SnCl4 (space group C2/c), at 3 GPa by HSE06+D3(BJ) -> theoretical minimum direct energy gap 4.440 eV
CdZn3Se2Te2 (space group Cm) by PET-MAD-S 1.6+D3(BJ) (machine-learned potential) (remark: without LO-TO splitting) -> highest-frequency Γ mode without LO–TO splitting 213 cm^-1
SrMgAg2Si2 (space group P-3m1) by HSE06 (remark: without LO-TO splitting) -> highest-frequency Γ mode without LO–TO splitting 255 cm^-1
orthorhombic Sr2Pt2Sn (space group No. 71) by PET-OMat-S (machine-learned potential) -> bulk modulus B0 63 GPa
1T-NbSe2 (space group P-3m1) by vdW-DF-C09 -> electronic DOS in a window of about ±0.2 eV centered on the Fermi energy 0.578 states/eV per atom, Fermi velocity averaged over the Fermi surface 4.836 10⁵ m/s
AlPtCu4 (space group F-43m), on the lattice of MgPtCu4 by HSEsol+SOC -> electronic DOS in a window of about ±0.2 eV centered on the Fermi energy 0.268 states/eV per atom
CrB3 (space group R-3m) by r2SCAN -> average volume per atom 7.9 Å³/atom
rhombohedral Ni2PtAg3Bi6 (space group No. 148), biaxially strained by -0.5% in the (0001) plane by PET-OMAD-S (machine-learned potential) -> average volume per atom 22.5 Å³/atom